Relaxed structures from a DFT study of N on C's site at the C core of the 90° Shockley partial in SiC (F-43m)

They can include metastable forms and reference structures, such as a clean host or a free molecule. Learned potentials proposed many of the starting structures, and made any amorphous part.

The defect in the dipole's cell (C287NSi288, charge -1), relaxed in r2SCAN:
576
Lattice="15.0888 -15.1411 0.0158 16.9147 15.1411 -0.0209 0 0 12.3218" pbc="T T T"
C 15.714 -12.928 0.018
Si 17.461 -12.287 0.017
C 12.05 -10.429 0.018
C 17.395 -10.401 0.01
Si 13.832 -9.787 0.015
C 8.443 -7.89 0.021
C 13.819 -7.889 0.009
Si 15.603 -7.258 0.006
Si 10.239 -7.248 0.007
C 15.637 -5.367 0.003
Si 22.675 -4.795 0.011
Si 6.601 -4.699 0.014
C 22.695 -2.947 0.005
C 27.827 -2.875 0.024
C 6.527 -2.806 0.009
Si 2.879 -2.197 0.017
C 2.627 -0.309 0.039
C 14.287 -0.313 -0.001
Si 27.532 0.23 0.017
Si 0.822 0.32 0.013
Si 6.056 0.361 0.02
C 27.256 2.126 0.036
Si 23.55 2.735 0.045
Si 29.036 2.808 0.011
Si 12.823 2.905 -0.004
C 18.153 4.732 -0.004
C 23.55 4.674 0.022
C 12.866 4.772 0.001
Si 19.952 5.348 0
Si 25.352 5.315 0.01
Si 14.628 5.385 -0.001
C 19.967 7.25 0.001
C 9.339 7.25 -0.009
C 14.634 7.263 0.003
Si 11.1 7.874 0.014
Si 16.4 7.892 -0.001
Si 21.757 7.882 0.007
C 11.073 9.74 0.038
C 16.364 9.778 -0.001
C 21.732 9.786 -0.001
Si 12.815 10.389 0.011
Si 18.128 10.409 -0.003
C 18.036 12.298 -0.008
Si 14.466 12.925 -0.006
Si 24.431 -2.271 0.108
Si 10.912 0.505 0.136
C 24.551 -0.501 0.285
Si 8.814 0.508 1.166
C 9.408 -2.734 1.45
C 20.034 -10.365 1.53
Si 16.506 -9.773 1.55
C 16.488 -7.887 1.546
C 21.779 -7.876 1.533
Si 18.258 -7.253 1.542
Si 23.551 -7.275 1.543
C 12.961 -5.355 1.548
C 18.282 -5.374 1.54
C 23.547 -5.425 1.548
Si 20.056 -4.757 1.538
Si 9.366 -4.665 1.51
Si 14.766 -4.731 1.544
C 20.125 -2.879 1.535
C 14.871 -2.838 1.544
Si 21.897 -2.278 1.538
Si 11.335 -2.152 1.525
Si 16.689 -2.205 1.533
C 22.081 -0.393 1.514
C 16.925 -0.319 1.52
Si 18.759 0.304 1.489
Si 30.201 0.306 1.534
C 3.266 2.228 1.539
C 13.645 2.223 1.536
C 18.958 2.195 1.521
C 8.45 2.322 1.466
Si 20.799 2.791 1.522
Si 4.986 2.906 1.519
Si 15.424 2.852 1.535
Si 10.201 2.953 1.522
C 26.246 4.649 1.549
C 15.494 4.741 1.537
C 20.846 4.702 1.536
C 10.22 4.802 1.534
Si 6.7 5.408 1.506
Si 11.988 5.393 1.539
Si 17.275 5.369 1.536
C 22.667 7.246 1.549
C 11.987 7.257 1.548
C 17.29 7.26 1.539
Si 13.745 7.887 1.543
Si 19.072 7.889 1.539
C 13.712 9.764 1.546
C 19.042 9.786 1.539
Si 15.462 10.404 1.539
Si 20.822 10.428 1.538
C 15.376 12.288 1.533
Si 17.116 12.931 1.532
C 16.912 14.821 1.529
C 13.063 -12.939 1.561
Si 14.82 -12.299 1.56
C 14.74 -10.409 1.554
Si 11.129 -9.816 1.559
C 11.129 -7.894 1.551
Si 12.926 -7.258 1.55
Si 7.544 -7.239 1.561
C 7.55 -5.302 1.55
Si 25.29 -4.77 1.606
C 3.829 -2.815 1.561
Si 26.98 -2.238 1.582
Si 5.613 -2.146 1.572
N 27.072 -0.488 1.563
C 5.344 -0.257 1.617
C 11.752 -0.299 1.586
Si 3.489 0.343 1.57
Si 13.496 0.331 1.554
C 24.383 2.095 1.638
Si 26.266 2.695 1.568
Si 22.657 5.316 1.561
C 25.259 -2.895 1.673
Si 23.874 0.211 1.751
C 9.091 -0.276 2.892
Si 8.6 -2.105 3.022
Si 21.308 0.263 3.023
Si 27.593 0.252 3.044
Si 7.581 2.951 3.015
C 7.582 4.806 3.04
C 15.723 -12.927 3.1
Si 17.47 -12.287 3.099
C 12.058 -10.423 3.098
C 17.398 -10.402 3.09
Si 13.838 -9.783 3.093
Si 19.152 -9.759 3.081
C 8.442 -7.891 3.099
C 13.823 -7.888 3.089
C 19.132 -7.888 3.08
Si 15.606 -7.257 3.085
Si 20.896 -7.27 3.075
Si 10.234 -7.237 3.087
C 15.639 -5.367 3.083
C 20.901 -5.416 3.077
C 10.254 -5.306 3.073
Si 22.668 -4.836 3.081
Si 12.077 -4.706 3.087
Si 17.425 -4.735 3.079
Si 6.652 -4.642 3.096
C 22.671 -3.016 3.074
C 27.86 -2.888 3.107
C 12.159 -2.806 3.095
C 17.521 -2.849 3.077
C 6.648 -2.672 3.095
Si 2.873 -2.199 3.095
Si 14.018 -2.19 3.087
Si 19.312 -2.224 3.071
C 2.638 -0.308 3.096
C 14.287 -0.306 3.107
C 19.513 -0.338 3.062
C 29.411 -0.325 3.098
Si 0.839 0.321 3.086
Si 10.862 0.349 3.089
Si 16.096 0.324 3.079
C 27.276 2.14 3.076
C 11.014 2.241 3.056
C 16.281 2.213 3.072
C 21.651 2.153 3.09
C 5.826 2.353 3.071
Si 18.085 2.839 3.065
Si 29.051 2.819 3.076
Si 12.788 2.86 3.071
C 12.845 4.742 3.077
C 18.157 4.735 3.073
C 23.546 4.671 3.124
Si 25.352 5.315 3.089
Si 9.344 5.409 3.068
Si 14.617 5.369 3.077
Si 19.957 5.354 3.075
C 9.34 7.262 3.075
C 14.627 7.251 3.08
C 19.977 7.262 3.078
Si 11.104 7.871 3.089
Si 16.396 7.886 3.079
Si 21.772 7.9 3.084
C 11.088 9.729 3.11
C 16.361 9.773 3.079
C 21.763 9.826 3.078
Si 12.829 10.379 3.092
Si 18.126 10.407 3.078
C 18.033 12.296 3.074
Si 14.489 12.924 3.081
Si 24.349 -2.32 3.241
Si 6.018 0.502 3.219
Si 23.535 2.735 3.168
C 23.84 -0.512 3.704
Si 8.109 0.512 4.251
C 22.298 -0.499 4.393
C 8.44 2.323 4.549
C 13.059 -12.933 4.646
Si 14.821 -12.296 4.642
C 14.741 -10.406 4.635
C 20.032 -10.363 4.631
Si 11.152 -9.786 4.636
Si 16.508 -9.772 4.63
C 11.14 -7.876 4.627
C 16.489 -7.886 4.626
C 21.778 -7.878 4.617
Si 12.933 -7.25 4.627
Si 18.259 -7.253 4.62
Si 23.547 -7.276 4.631
Si 7.543 -7.239 4.638
C 12.967 -5.353 4.622
C 18.284 -5.375 4.619
C 23.544 -5.424 4.634
C 7.549 -5.305 4.635
Si 20.059 -4.764 4.615
Si 9.363 -4.666 4.625
Si 14.77 -4.73 4.622
C 20.129 -2.893 4.611
C 3.812 -2.833 4.63
C 14.875 -2.841 4.621
C 9.401 -2.736 4.62
Si 21.905 -2.325 4.595
Si 26.967 -2.271 4.635
Si 11.291 -2.154 4.65
Si 16.687 -2.203 4.616
Si 5.578 -2.147 4.633
C 26.771 -0.382 4.551
C 16.917 -0.318 4.618
Si 13.43 0.343 4.643
Si 18.718 0.315 4.597
Si 30.225 0.315 4.626
C 3.259 2.228 4.629
C 13.632 2.226 4.616
C 18.94 2.206 4.611
Si 15.42 2.85 4.611
Si 20.772 2.818 4.61
Si 26.352 2.792 4.639
Si 4.982 2.911 4.623
Si 10.195 2.906 4.595
C 15.49 4.739 4.616
C 20.837 4.721 4.621
C 26.285 4.702 4.624
C 10.216 4.772 4.604
Si 22.648 5.334 4.642
Si 6.701 5.404 4.591
Si 11.982 5.381 4.618
Si 17.274 5.366 4.614
C 11.984 7.248 4.627
C 17.288 7.257 4.618
C 22.664 7.255 4.629
Si 13.746 7.877 4.623
Si 19.07 7.885 4.619
C 13.717 9.749 4.626
C 19.038 9.779 4.617
Si 15.466 10.398 4.622
Si 20.816 10.419 4.617
C 15.385 12.283 4.621
Si 17.125 12.931 4.619
C 16.94 14.824 4.62
Si 25.299 -4.811 4.669
C 25.279 -2.963 4.716
C 5.171 -0.284 4.686
C 11.57 -0.268 4.692
Si 3.428 0.334 4.656
C 24.567 2.138 4.724
Si 25.002 0.253 4.912
C 7.83 -0.284 5.961
Si 21.497 0.259 6.017
Si 19.328 -2.219 6.141
Si 8.32 -2.139 6.095
C 19.613 -0.337 6.089
Si 16.081 0.325 6.148
Si 27.575 0.258 6.103
C 21.686 2.159 6.122
C 5.877 2.256 6.147
Si 18.076 2.844 6.149
Si 7.59 2.936 6.102
C 7.58 4.791 6.126
Si 9.345 5.391 6.143
C 15.721 -12.926 6.185
Si 17.466 -12.284 6.181
C 12.057 -10.415 6.179
C 17.399 -10.396 6.172
Si 13.838 -9.779 6.176
Si 19.15 -9.741 6.163
C 8.443 -7.886 6.179
C 13.823 -7.883 6.17
C 19.137 -7.869 6.161
Si 15.607 -7.254 6.167
Si 20.906 -7.252 6.157
Si 10.24 -7.244 6.167
C 15.64 -5.364 6.164
C 20.925 -5.381 6.159
C 10.269 -5.33 6.153
Si 22.699 -4.783 6.172
Si 6.601 -4.698 6.175
Si 12.086 -4.716 6.162
Si 17.428 -4.733 6.159
C 22.75 -2.902 6.167
C 27.849 -2.913 6.175
C 6.527 -2.806 6.171
C 12.189 -2.824 6.16
C 17.528 -2.845 6.154
Si 2.882 -2.198 6.183
Si 14.026 -2.196 6.16
C 2.637 -0.309 6.21
C 14.282 -0.312 6.161
C 29.378 -0.338 6.153
Si 0.839 0.322 6.191
Si 6.056 0.361 6.182
C 16.271 2.214 6.154
C 27.278 2.154 6.176
C 11.07 2.349 6.151
Si 23.547 2.752 6.208
Si 29.052 2.828 6.169
Si 12.822 2.904 6.156
C 18.15 4.735 6.158
C 23.549 4.68 6.181
C 12.865 4.771 6.16
Si 25.353 5.322 6.166
Si 14.628 5.383 6.159
Si 19.949 5.353 6.161
C 9.34 7.244 6.151
C 14.634 7.261 6.164
C 19.966 7.253 6.162
Si 11.103 7.86 6.171
Si 16.4 7.889 6.161
Si 21.756 7.884 6.167
C 11.08 9.72 6.195
C 16.365 9.774 6.163
C 21.732 9.787 6.16
Si 12.827 10.361 6.166
Si 18.13 10.407 6.16
C 18.04 12.295 6.16
Si 14.476 12.909 6.157
Si 24.522 -2.319 6.306
Si 10.912 0.504 6.297
C 25.055 -0.499 6.732
Si 8.814 0.507 7.327
C 26.587 -0.492 7.493
C 9.408 -2.734 7.611
C 22.144 -0.382 7.604
Si 18.752 0.311 7.648
C 8.449 2.32 7.627
C 13.06 -12.936 7.723
Si 14.819 -12.297 7.723
C 14.741 -10.406 7.715
C 20.033 -10.367 7.692
Si 11.131 -9.809 7.719
Si 16.507 -9.772 7.711
C 11.129 -7.889 7.711
C 16.49 -7.885 7.706
C 21.775 -7.883 7.694
Si 12.927 -7.256 7.711
Si 18.26 -7.25 7.702
Si 23.545 -7.292 7.704
Si 7.545 -7.238 7.722
C 12.962 -5.353 7.708
C 18.287 -5.37 7.699
C 23.539 -5.448 7.708
C 7.55 -5.301 7.711
Si 20.063 -4.752 7.698
Si 9.366 -4.664 7.671
Si 14.767 -4.729 7.705
C 20.139 -2.87 7.687
C 3.831 -2.816 7.725
C 14.871 -2.836 7.704
Si 21.915 -2.271 7.692
Si 26.959 -2.326 7.719
Si 11.334 -2.151 7.687
Si 16.688 -2.203 7.693
Si 5.615 -2.147 7.735
C 11.752 -0.298 7.748
C 16.924 -0.317 7.68
Si 3.494 0.343 7.737
Si 13.494 0.332 7.717
Si 30.18 0.31 7.697
C 3.267 2.228 7.702
C 13.644 2.224 7.698
C 18.955 2.2 7.68
Si 26.269 2.716 7.717
Si 20.795 2.801 7.683
Si 4.987 2.905 7.681
Si 15.422 2.854 7.698
Si 10.2 2.95 7.683
C 15.492 4.742 7.7
C 20.845 4.708 7.697
C 26.245 4.66 7.703
C 10.219 4.798 7.695
Si 22.655 5.325 7.722
Si 6.698 5.403 7.667
Si 11.988 5.388 7.7
Si 17.274 5.369 7.699
C 11.986 7.249 7.711
C 17.29 7.26 7.702
C 22.667 7.25 7.708
Si 13.745 7.88 7.707
Si 19.072 7.889 7.702
C 13.711 9.755 7.712
C 19.043 9.785 7.702
Si 15.461 10.398 7.704
Si 20.823 10.428 7.701
C 15.373 12.281 7.699
Si 17.112 12.93 7.697
C 16.899 14.821 7.696
Si 25.288 -4.835 7.773
C 25.259 -2.998 7.849
C 5.348 -0.258 7.781
C 24.38 2.107 7.794
Si 23.899 0.228 7.973
C 9.091 -0.277 9.054
Si 21.334 0.259 9.15
Si 19.15 -9.761 9.242
C 13.821 -7.889 9.249
C 19.129 -7.89 9.241
Si 15.605 -7.258 9.246
Si 20.893 -7.274 9.236
Si 10.235 -7.237 9.249
C 15.64 -5.367 9.242
C 20.896 -5.419 9.237
C 10.255 -5.306 9.234
Si 22.664 -4.846 9.24
Si 12.077 -4.706 9.248
Si 17.426 -4.735 9.239
C 22.665 -3.026 9.224
C 17.524 -2.849 9.232
Si 14.019 -2.19 9.248
Si 19.316 -2.224 9.226
Si 8.6 -2.105 9.184
C 19.533 -0.337 9.203
C 29.286 -0.336 9.194
Si 0.83 0.321 9.246
Si 16.099 0.325 9.241
Si 27.404 0.259 9.169
C 11.014 2.24 9.219
C 16.282 2.214 9.234
C 21.655 2.151 9.241
C 27.247 2.159 9.235
C 5.826 2.351 9.232
Si 18.087 2.839 9.229
Si 29.033 2.814 9.234
Si 7.58 2.949 9.176
Si 12.788 2.86 9.234
C 12.844 4.742 9.241
C 18.158 4.734 9.235
C 7.581 4.802 9.201
Si 9.343 5.403 9.23
Si 14.616 5.37 9.241
Si 19.958 5.353 9.24
C 9.336 7.254 9.237
C 14.626 7.252 9.246
C 19.977 7.261 9.241
Si 16.395 7.885 9.243
Si 21.772 7.9 9.246
C 16.359 9.772 9.244
C 21.764 9.826 9.24
Si 18.124 10.406 9.24
C 18.029 12.294 9.236
Si 14.458 12.919 9.232
C 15.719 -12.928 9.261
Si 17.467 -12.287 9.26
C 12.051 -10.425 9.256
C 17.396 -10.403 9.251
Si 13.833 -9.786 9.254
C 8.443 -7.89 9.261
Si 6.653 -4.642 9.258
C 27.837 -2.893 9.274
C 12.16 -2.806 9.256
C 6.649 -2.673 9.257
Si 2.87 -2.2 9.258
C 2.632 -0.308 9.257
C 14.289 -0.306 9.269
Si 10.862 0.349 9.251
Si 23.534 2.753 9.328
C 23.544 4.681 9.28
Si 25.353 5.316 9.252
Si 11.104 7.856 9.257
C 11.084 9.705 9.282
Si 12.818 10.371 9.258
Si 24.345 -2.34 9.387
Si 6.02 0.501 9.382
C 23.836 -0.507 9.76
Si 8.11 0.512 10.414
C 22.294 -0.518 10.514
C 8.441 2.323 10.711
C 13.039 -12.94 10.796
Si 14.808 -12.304 10.799
C 14.734 -10.412 10.795
C 20.03 -10.365 10.791
Si 11.147 -9.792 10.798
Si 16.502 -9.777 10.791
C 11.139 -7.88 10.788
C 16.484 -7.89 10.787
C 21.774 -7.882 10.777
Si 12.932 -7.253 10.788
Si 18.255 -7.257 10.782
Si 23.543 -7.279 10.791
Si 7.544 -7.241 10.801
C 12.967 -5.355 10.783
C 18.278 -5.379 10.779
C 23.533 -5.431 10.795
C 7.55 -5.306 10.797
Si 20.052 -4.769 10.776
Si 25.285 -4.808 10.832
Si 9.363 -4.667 10.786
Si 14.77 -4.731 10.783
C 20.119 -2.897 10.766
C 3.811 -2.834 10.79
C 14.878 -2.842 10.781
C 9.401 -2.736 10.781
Si 21.896 -2.34 10.752
Si 26.925 -2.253 10.806
Si 11.292 -2.154 10.811
Si 16.692 -2.205 10.775
Si 5.578 -2.148 10.794
C 26.718 -0.371 10.758
C 5.169 -0.284 10.847
C 16.93 -0.319 10.774
Si 3.426 0.333 10.814
Si 13.432 0.343 10.805
Si 18.74 0.309 10.756
Si 30.155 0.308 10.753
C 3.258 2.227 10.789
C 13.633 2.225 10.778
C 18.947 2.201 10.77
Si 15.422 2.849 10.774
Si 20.78 2.806 10.773
Si 26.33 2.781 10.807
Si 4.981 2.909 10.784
Si 10.195 2.907 10.757
C 15.491 4.738 10.779
C 20.84 4.713 10.783
C 26.282 4.697 10.791
C 10.216 4.773 10.766
Si 22.65 5.332 10.806
Si 6.699 5.401 10.752
Si 11.982 5.381 10.784
Si 17.275 5.365 10.777
C 11.983 7.247 10.796
C 17.289 7.256 10.78
C 22.664 7.254 10.791
Si 13.743 7.882 10.789
Si 19.071 7.884 10.781
C 13.709 9.759 10.795
C 19.038 9.778 10.778
Si 15.459 10.403 10.783
Si 20.816 10.418 10.778
C 15.369 12.29 10.775
Si 17.11 12.933 10.773
C 16.898 14.825 10.758
C 25.246 -2.965 10.874
C 11.571 -0.268 10.854
C 24.548 2.147 10.864
Si 24.899 0.246 11.051
C 7.829 -0.284 12.123
Si 21.541 0.236 12.192
Si 19.146 -9.745 12.324
C 19.13 -7.876 12.322
Si 20.898 -7.26 12.318
C 20.907 -5.398 12.321
C 10.27 -5.332 12.314
Si 12.086 -4.718 12.323
Si 17.425 -4.736 12.321
C 12.19 -2.825 12.321
C 17.527 -2.848 12.316
Si 14.028 -2.197 12.321
Si 19.329 -2.222 12.303
Si 8.32 -2.139 12.256
C 19.623 -0.345 12.251
C 29.37 -0.328 12.303
Si 16.089 0.323 12.307
C 21.695 2.144 12.287
C 16.275 2.212 12.314
C 5.877 2.257 12.308
C 11.071 2.35 12.312
Si 18.081 2.839 12.31
Si 7.59 2.938 12.263
C 7.58 4.793 12.287
Si 9.345 5.396 12.305
